First-principles data

Q: What does r2SCAN give for a Ga atom (bonded to 5 O; 2.48 Å from the defect) at interstitial H (charge -1; as a hydroxyl; nearest metals Zn at 2.4 Å, Ga at 2.5 Å, In at 2.6 Å, Zn at 2.7 Å and Zn at 2.7 Å) in a-InGaZnO (In:Ga:Zn = 1:4:1) (remark: such values missed their lab check; a learned potential made the glass; it may ionize in a larger cell; metals trap two of the electrons, and in HSE06 such forms are almost never as stable as charge +1)?
A: The NQCC C_Q for Ga-71 is -25.2 MHz and the asymmetry parameter of the nuclear quadrupole interaction is 0.41.

Task: estimate the r2SCAN result for a Ga atom (bonded to 4 O; 3.85 Å from the defect) at interstitial H (charge -1; as a hydroxyl; nearest metals Ga at 2.5 Å, Ga at 2.6 Å, Zn at 2.6 Å, Zn at 2.9 Å and Zn at 3.4 Å) in a-GaZnO (Ga:Zn = 1:1) (remark: such values missed their lab check; a learned potential made the glass; metals trap two of the electrons; includes a lasting rearrangement of the glass).
Answer: NQCC C_Q for Ga-71 12.8 MHz and asymmetry parameter of the nuclear quadrupole interaction 0.73

Task: estimate the HSE06 on r2SCAN geometries result for a Ga atom (bonded to 5 O; 3.90 Å from the defect) at an O vacancy (charge 0; the missing O was bonded to 2 In and 1 Ga; nearest metals Ga at 1.6 Å, In at 1.7 Å, In at 2.7 Å, In at 2.9 Å and Ga at 3.4 Å) in a-InGaO (In:Ga = 1:2) (remark: such values missed their lab check; a learned potential made the glass).
Answer: NQCC C_Q for Ga-71 19.5 MHz

Task: estimate the HSE06 on r2SCAN geometries result for a Ga atom (bonded to 4 O; 3.96 Å from the defect) at an O vacancy (charge 0; the missing O was bonded to 2 Ga and 1 Zn; nearest metals Ga at 1.5 Å, Ga at 1.6 Å, Zn at 2.4 Å, Zn at 3.1 Å and Ga at 3.2 Å) in a-GaZnO (Ga:Zn = 2:1) (remark: such values missed their lab check; a learned potential made the glass).
Answer: NQCC C_Q for Ga-71 18.0 MHz

Q: What does r2SCAN give for a Ga atom (bonded to 5 O; 3.93 Å from the defect) at an O vacancy (charge +2; the missing O was bonded to 3 Ga; nearest metals Ga at 1.8 Å, Ga at 2.4 Å, Ga at 2.6 Å, Ga at 2.9 Å and Ga at 3.3 Å) in a-GaZnO (Ga:Zn = 5:1) (remark: such values missed their lab check; a learned potential made the glass; includes a lasting rearrangement of the glass)?
A: The NQCC C_Q for Ga-71 is -27.8 MHz and the asymmetry parameter of the nuclear quadrupole interaction is 0.60.

Q: What does r2SCAN give for a Ga atom (bonded to 4 O; 3.49 Å from the defect) at an O vacancy (charge 0; the missing O was bonded to 1 In and 2 Ga; nearest metals Ga at 1.7 Å, Ga at 1.8 Å, In at 2.6 Å, In at 3.2 Å and Zn at 3.5 Å) in a-InGaZnO (In:Ga:Zn = 2:3:1) (remark: such values missed their lab check; a learned potential made the glass)?
A: The NQCC C_Q for Ga-71 is 27.1 MHz and the asymmetry parameter of the nuclear quadrupole interaction is 0.62.

Task: estimate the LAK on r2SCAN geometries result for a Ga atom (bonded to 5 O; 3.71 Å from the defect) at an O vacancy (charge +2; the missing O was bonded to 1 In and 2 Ga; nearest metals Ga at 2.5 Å, In at 2.7 Å, In at 3.4 Å, Ga at 3.6 Å and Ga at 3.7 Å) in a-InGaO (In:Ga = 1:5) (remark: such values missed their lab check; a learned potential made the glass; includes a lasting rearrangement of the glass; the sign means little, as η is near 1).
Answer: NQCC C_Q for Ga-71 15.3 MHz

Q: What does r2SCAN give for a Ga atom (bonded to 4 O; 3.74 Å from the defect) at interstitial H (charge -1; as H on metal; nearest metals Ga at 1.6 Å, Ga at 2.5 Å, Ga at 3.0 Å, Ga at 3.2 Å and Ga at 3.3 Å) in amorphous Ga2O3 (remark: such values missed their lab check; a learned potential made the glass; usually not the lowest form at this charge; includes a lasting rearrangement of the glass)?
A: The NQCC C_Q for Ga-71 is -13.9 MHz and the asymmetry parameter of the nuclear quadrupole interaction is 0.68.